{"compound": "fluorite-type PtSn2", "space_group": "Fm-3m", "system": "ε_biax = +2.4% in the (110) plane, all other strains zero", "method": "r²SCAN", "frequency of the lowest Γ-point optical mode (negative values denote imaginary frequencies) [cm^-1]": 106.1}
{"compound": "Hg2Zn4S3Se3", "space_group": "P3m1", "system": "uniaxial strain ∥ [0001]: -2%", "method": "HSE06", "remark": "without LO-TO splitting", "highest-frequency Γ mode without LO–TO splitting [cm^-1]": 334}
{"compound": "LiGaSTe", "space_group": "Cc", "method": "DD-RSH-CAM", "calculated band-gap energy [eV]": 3.44}
{"compound": "Zr2CrAu", "space_group": "Fm-3m", "system": "on the lattice of Zr2MoAu", "method": "HSE12s", "calculated band-gap energy [eV]": 0.00}
{"compound": "Sn2Bi2Te4S", "space_group": "Cm", "method": "PBEsol", "remark": "doubtful: the cell and its end members may not have kept one structure", "mixing enthalpy with respect to Cm Sn2Bi2Te5 and Cm Sn2Bi2S5 [meV/atom]": 27.30}
{"compound": "TiNb2Cr", "space_group": "P4/mmm", "method": "PBEsol", "remark": "without LO-TO splitting", "highest-frequency Γ mode without LO–TO splitting [cm^-1]": 256}
{"compound": "Ba4PtPd", "space_group": "C2/m", "method": "PET-OMat-S (machine-learned potential)", "ΔE_f [eV/atom]": -0.52}
{"compound": "BaCuP", "space_group": "I41md", "method": "PBEsol", "cell volume per atom [Å³/atom]": 22.2}